{"compound": "AlN(10-10), with one F on each top Al and one H on each top N, after replacing 4.3 N per nm² by 3 F each", "system": "0.93 nm² cell", "method": "r2SCAN+rVV10", "remark": "a rebuilt layer, which a real surface needn't reach", "modification-induced vacuum level shift, measured against the potential deep inside the slab [eV]": -2.10}
{"compound": "zirconium diboride", "space_group": "P6/mmm", "system": "AlB2-type, (0001)[2-1-10] shear, other stress components relaxed", "method": "r²SCAN", "remark": "past the first instability in r2SCAN", "deformation energy (24.5% strain in shear) [meV atom⁻¹]": 405.6, "deformation energy (28% strain in shear) [meV atom⁻¹]": 500.6, "deformation energy (31.5% strain in shear) [meV atom⁻¹]": 594.9, "deformation energy (35% strain in shear) [meV atom⁻¹]": 686.1}
{"compound": "amorphous Si3N4 with 4.3 NH2 and 4.3 NH per 100 Å² of surface", "system": "reaction N-H* + SiMe3(NEt2) → N-SiMe3* + HNEt2 (SiMe3(NEt2) = (diethylamino)trimethylsilane), 1.16 nm² periodic slab model", "method": "optB88-vdW//r2SCAN+rVV10", "remark": "r2SCAN+rVV10 missed its lab check on barriers; its edge-sharing tetrahedra may be unusually reactive; one patch of a glass that a learned potential made; the slab has a lower form", "Ea from the adsorbed state [eV]": 1.48, "transition-state level, with the zero of energy at the separated reactants [eV]": 0.49}
{"compound": "wurtzite-type GaN with zinc substituted on 8.33% and zirconium on 8.33% of the cation sites", "system": "(0001) film, biaxial strain ε = 0%, one Ga40Zn4Zr4N48 quasirandom cell, no domain walls", "method": "r2SCAN+rVV10", "remark": "not checked against measurements", "elastic stiffness C11 [GPa]": 326, "elastic stiffness C12 [GPa]": 139, "elastic stiffness C13 [GPa]": 108, "elastic stiffness C33 [GPa]": 335, "elastic stiffness C44 [GPa]": 84}
{"compound": "Ru(EtCp)(dmpd) adsorbed on Ru(0001) precovered with 0.6 dmpd per nm²", "system": "1.59 nm² cell, dmpd: 2,4-dimethylpentadienyl", "method": "rev-vdW-DF2", "maximum Ru–C bond distance in the adsorbate [Å]": 2.23, "longest C–C bond in the adsorbed species [Å]": 1.53}
{"compound": "gaseous InH2⁺", "system": "singlet, cation of: indium dihydride", "method": "ωB97X-D3(BJ)", "net atomic charge of indium in the Hirshfeld scheme [e]": 1.03, "Hirshfeld charge q(H) per atom [e]": -0.02}
{"compound": "clean (001)-oriented C54 TiSi2 surface", "system": "N atom (in C12H29N3Ta; bonded to 2 C and Ta) of reacted Ta(NtBu)(NEt2)3 (split into C12H29N3Ta (on Si and Ti) and C4H10N (on Si and Ti)), at a coverage of 0.64/nm²", "method": "RPBE ΔSCF on r2SCAN+rVV10 geometries", "remark": "not checked against measurements; the thin slab distorts; the surface is metastable, as it has a lower form; other products may be lower", "core-level N 1s binding-energy shift (relative to N bonded to 2 C and Ta in gaseous Ta(NtBu)(NEt2)3, after adding the adsorbate-free surface's work function) [eV]": -0.99}
{"compound": "SiH2F2 adsorbed on Ir(211)", "method": "optB88-vdW//rev-vdW-DF2", "remark": "the same calculation in rev-vdW-DF2 missed its lab check on binding energies; some starts fell apart, so it may be short-lived", "harmonic-oscillator adsorption free energy at 10 Pa, 200 °C [eV]": 0.70, "harmonic-oscillator adsorption free energy at 10 Pa, 300 °C [eV]": 0.92, "harmonic-oscillator adsorption free energy at 10 Pa, 400 °C [eV]": 1.12}
{"compound": "the gas-phase reaction HfCpCl3 + HOSiH2OSiH2OH → Hf(OSiH2OSiH2OH)Cl3 + CpH", "system": "path: direct proton transfer from the second OH; second reactant: a molecular model of a pair of neighbouring silanols; surface modeled: silica", "method": "ωB97M-V//ωB97X-D3(BJ)", "Eckart transmission coefficient for the highest-energy transition state at 100 °C": 3.2, "Eckart transmission coefficient for the highest-energy transition state at 200 °C": 2, "Eckart transmission coefficient for the highest-energy transition state at 300 °C": 1.6, "Eckart transmission coefficient for the highest-energy transition state at 400 °C": 1.4}
{"compound": "amorphous InZnO_x (In/Zn = 1/3)", "system": "O atom (bonded to 1 In and 3 Zn; to 1 In and 2 Zn without the defect; 3.13 Å from the defect) at an O vacancy holding one H (charge -1; as H on metal; the missing O was bonded to 4 Zn; nearest metals Zn at 1.3 Å, Zn at 1.7 Å, Zn at 1.7 Å, Zn at 2.8 Å and In at 3.3 Å)", "method": "r²SCAN", "remark": "such values missed their lab check; a learned potential made the glass; it may ionize in a larger cell; metals trap two of the electrons, and in HSE06 such forms are almost never as stable as charge +1; includes a lasting rearrangement of the glass", "C_Q(¹⁷O) [MHz]": 2.17, "EFG asymmetry parameter η": 0.67}
{"compound": "wurtzite zinc(II) oxide", "system": "Se incorporated on the O sublattice (Se_O), charge +1, spin 1/2, about C1 symmetry, nucleus: O with 4 Zn at 1.92 to 2.00 Å, 3.28 Å from the atom with the most spin", "method": "HSE06", "remark": "rough, as it's sensitive to the k-mesh", "¹⁷O A-tensor eigenvalue of smallest magnitude [MHz]": 0.86, "intermediate-magnitude principal value of the ¹⁷O hyperfine tensor [MHz]": 0.96, "¹⁷O A-tensor eigenvalue of largest magnitude [MHz]": -19.2, "core spin-polarisation contribution to A_iso(¹⁷O) [MHz]": 5.62}
{"compound": "Cu(111) (clean surface)", "system": "reaction HfCp(NMe2)3 → C11H22HfN3* + H* (by C-H scission; HfCp(NMe2)3 = (cyclopentadienyl)tris(dimethylamido)hafnium) at a full inhibitor layer of benzenethiol (bound by PhSH → C6H5S* + ½ H2; 5.4 per nm²), 1.48 nm² periodic slab model", "method": "rev-vdW-DF2//r2SCAN+rVV10", "remark": "not checked against measurements; a surface atom is drawn up, over an unknown barrier; from a constrained structure, not a true saddle; its electronic state is in doubt", "transition-state level, with the zero of energy at the separated reactants [eV]": 2.97, "Ea from the adsorbed state [eV]": 3.58, "ΔE‡ shift of the TS level by the inhibitor (inhibited − uninhibited, best site on each) [eV]": 3.31}
{"compound": "the gas-phase dissociation LiCp → Li + Cp", "method": "PBE0-D3(BJ)//ωB97X-D3(BJ)", "remark": "not checked against measurements", "0 K bond dissociation energy [eV]": 3.52}
{"compound": "Mo(110) (clean surface)", "system": "reaction [C4H7O]* + HfCl4 → Cl* + [C4H7O]HfCl3* at a full inhibitor layer of butanal (bound by butanal → C4H7O* + ½ H2; 5.9 per nm²), less one molecule per cell,, in-plane cell area 1.54 nm², pressure of the gas 10 Pa", "method": "transition-state theory on optB88-vdW//r2SCAN+rVV10", "remark": "not checked against measurements; an inhibitor lifts off the surface, over an unknown barrier; an unconfirmed saddle; includes a rearrangement of the surface; the top may be a constrained point on the way into the layer; with estimated vibrations", "Arrhenius activation energy for reaction from the adsorbed state (250 °C) [eV]": 0.65, "log10 of the rate constant from the adsorbed state in s⁻¹ at 250 °C": 6.2, "log10(k_−1/s⁻¹) for the reverse step at 250 °C": 7.4, "log10 of forward reaction events per site per second at 250 °C, disregarding the reverse reaction": -1.9}
{"compound": "aqueous Si-Ge scission with HF as the etching species (Si(OH)3-GeH3 cluster for SiGe)", "system": "3 additional explicit water molecules, 1 M etchant, associative mechanism", "method": "B3LYP-D4/C-PCM", "remark": "this method missed its lab check; ωB97M-V's barriers for Ge and SiGe are far above those from measured etch rates", "ΔG(lower → upper point) at T = 25 °C using the barrier-determining pair from ωB97M-V [kJ/mol]": 67.7}
{"compound": "gas-phase ion-pair formation e⁻ + VCp2 → VCp⁺ + Cp⁻ + e⁻", "method": "r2SCAN-D4//ωB97X-D3(BJ)", "remark": "not checked against measurements", "0 K thermochemical threshold energy [eV]": 8.97}